Calculated properties

HfAl2O5 glass, reaction Hf-O + NH3 → Hf-NH2 + H-O of one molecule with one Hf-O bond, at one 3.89 Å bond picked for a low transition state, with the attacked Hf bonded to 6 O, and the leaving O to 1 Al and 2 Hf at angles of 64°, 67° and 134° to the bond, in the product
functional: r2SCAN+rVV10
remark: a learned potential made the glass; other bonds change too; the attacked bond doesn't fully break
distance between the attacked Hf and the leaving O: 4.03 Å
interatomic distance from the attacked Hf center to the N of the reacting molecule: 2.21 Å
N(molecule)–H(transferred) distance: 3.45 Å
r(leaving O···transferred H): 0.99 Å

HfSiO4 glass, reaction Hf-O + CH3OH → Hf-OCH3 + H-O of one molecule with one Hf-O bond, reactant state with adjacent molecule, typical Hf–O bond 2.19 Å, attacked Hf with 7 O, leaving O bonded to 1 Si and 2 Hf, angles to the bond 87° and 136°
functional: r2SCAN+rVV10
remark: a learned potential made the glass; other bonds change too
distance between the attacked Hf and the leaving O: 2.18 Å
interatomic distance from the attacked Hf center to the O of the reacting molecule: 5.60 Å
O(molecule)–H(transferred) distance: 0.98 Å
r(leaving O···transferred H): 7.06 Å